## alpha-quartz SiO2 (P3221), As on Si's site next to interstitial F, charge -1, spin 1/2, about C1 symmetry, nucleus: Si with 4 O at 1.59 to 1.63 Å, 3.04 Å from the atom with the most spin
r2SCAN on HSE06 geometries results
remark: this charge is never the stable one
Voronoi atomic spin population ρ: 0.001 electrons

## non-crystalline InGaZnO4 formed by cooling at 270 kelvin per picosecond, Ga atom (bonded to 4 O; 3.65 Å from the defect) at interstitial H (charge +1; as a hydroxyl; nearest metals Ga at 2.3 Å, Zn at 2.5 Å, Zn at 2.7 Å, In at 2.8 Å and In at 3.5 Å)
r²SCAN results
remark: not checked against measurements; a learned potential made the glass; includes a lasting rearrangement of the glass; without the cell's charged background, about 0.2 eV higher per unit of positive charge; with the core hole its sign may differ
initial-state contribution to the Ga 1s binding energy shift from the average over Ga atoms in the defect-free film: -0.08 eV
defect-induced initial-state shift in the Ga 1s binding energy of the same atom: -0.05 eV

## Ti2N (P42/mnm), O interstitial migration
PBEsol on rescaled r2SCAN geometries results
remark: not checked against measurements
migration barrier for 3D diffusion without ZPE correction: 3.06 eV
3D diffusion barrier with r2SCAN zero-point correction: 3.04 eV

## gaseous Ru(iPrCp)⁺, cation of: (isopropylcyclopentadienyl)ruthenium
ωB97M-V//ωB97X-D3(BJ) results
ground-state multiplicity: 1

## CoSi2 (Fm-3m), 1/2[1-10](111) slip, slip between atomic layers 1.54 Å apart, 3% compression along the plane normal, energies as enthalpies at fixed normal stress
RPBE on r2SCAN geometries results
remark: not checked against measurements
unstable stacking energy, atoms relaxed laterally as well as along the fault normal: 1126 mJ/m²

## hydrogenated amorphous silicon (a-Si:H) containing 10% hydrogen (H12Si108 supercell), one HF molecule, static, min.-energy site, 1 cell, d(center–nearest atom) = 2.22 Å in pristine glass, min. contact d(H···H) = 1.47 Å
r2SCAN+rVV10 results
remark: a learned potential made the glass; for the intact gas, which may also react with the glass
ω_harm of the guest (highest mode, fixed host): 3560 cm⁻¹
2nd highest guest harmonic frequency in the frozen-host approximation: 450 cm⁻¹
rigid-host harmonic frequency ω of guest mode 3 (in descending order of frequency): 430 cm⁻¹
4th highest harmonic normal-mode frequency of the gas species with the glass network fixed: 170 cm⁻¹
5th highest harmonic normal-mode frequency of the gas species with the glass network fixed: 80 cm⁻¹
6th highest harmonic normal-mode frequency of the gas species with the glass network fixed: 70 cm⁻¹

## gas-phase dissociative ionization e⁻ + ScCl2(NHMe) → ScCl(NHMe)⁺ + Cl + 2 e⁻
CCSD(T)//ωB97X-D3(BJ) results
remark: not checked against measurements
thermochemical threshold E_th(0 K): 11.65 eV

## single Mo atom on suspended single-layer GaSe with one V_Se in the top face
RPBE on r2SCAN+rVV10 geometries results
remark: the same calculation in r2SCAN+rVV10 missed its lab check; the top is a crossing of two electronic states
E_TS − E_free atom for penetration through the sheet: -0.58 eV
relative energy of the pass-through transition state (zero: adatom on pristine sheet): -0.27 eV

## Hf3Cu4Si4 (Immm), relaxed using the r2SCAN functional, a the shortest axis and c the longest
r²SCAN results
G/A (ballistic) across (111): 0.413 ×10¹⁵ S/m²

## aqueous cleavage of the Si-H bond of Si(NH2)3-H (a cluster model of hydrogen-rich nitride or polysilazane) by OH⁻, 3 additional explicit H₂O, etchant at 1 mol L⁻¹, associative reaction path
DLPNO-CCSD(T)/CBS//B3LYP-D4 plus ωB97M-V/SMD solvation results
remark: this method missed its lab check
activation free energy at 25 °C (largest rise from the reactants or any earlier minimum): 67.9 kJ mol⁻¹
log10 k (Eyring, per bond, k in s⁻¹, 25 °C, 1 M etchant): 0.9

## stack of HfO2 on Ga-terminated GaAs(001), interface 2, the lower cation-terminated (001) face of GaAs against HfO2
HISS results
remark: one small model of the interface; the same calculation in HSE06 missed its lab check
height of the GaAs valence band maximum above that of amorphous HfO2: 2.58 eV
conduction band minimum of amorphous HfO2 relative to the GaAs conduction band minimum: 2.16 eV

## m-Hf0.5Zr0.5O2 (space group P21/c) with substitutional Al at 12.5% and Si at 6.25% of cation sites plus charge-compensating vacancies at 3.12% of O sites, σ = 0, single SQS configuration, Hf13Zr13Al4Si2O62
LDA results
remark: not checked against measurements; the polar phase is strongly distorted
energy difference from the polar Pca2_1 phase, E − E(Pca2_1): -71.3 meV per formula unit

## gas-phase reaction AlH2(CH3) → AlH + CH4
rev-vdW-DF2//PBE0-D3(BJ) results
remark: the same calculation in ωB97M-V missed its lab check on main-group barriers
single-step activation enthalpy at 298 K: 267.7 kJ mol⁻¹

## an O vacancy near the interface of orthorhombic Hf0.5Zr0.5O2(100) on amorphous SiO2, 0.7 Å into the orthorhombic Hf0.5Zr0.5O2 from interface 1, total charge 0, reaction: the O vacancy + H2 → 2 H on its cations
HSE results
remark: one path at one site in one model; the start was held apart, and is no minimum; the H2 is bound to the site; a doubtful saddle; no saddle lies above both ends; more than one step, with one saddle converged; not checked against measurements
forward activation energy: 0.00 eV

## the reaction cyclo[CH2CH2CH2CH2CHCH]* → cyclo[CH2CH2CH2CHCHCH]* + H* on Si-terminated Mo5Si3(110)
r2SCAN+rVV10//rev-vdW-DF2 results
remark: the same calculation in rev-vdW-DF2 missed its lab check
energy barrier for the surface reaction from the adsorbed initial state: 0.82 eV
transition-state energy relative to the gas-phase reactant: -0.78 eV

## polar Pca2₁ phase of Hf0.5Zr0.5O2 with 3.12 cat.% Ca and compensating vacancies on 1.56% of O sites, single-domain (111) epitaxial film at -3% in-plane biaxial strain, single Zr16Hf15CaO63 SQS, 1 ∥ long axis, 3 ∥ polarization defined relative to the fluorite phase
r²SCAN results
remark: not checked against measurements
elastic constant C11: 418 GPa
elastic constant C22: 409 GPa
elastic constant C33: 397 GPa
elastic constant C23: 139 GPa
elastic constant C13: 143 GPa
elastic constant C12: 177 GPa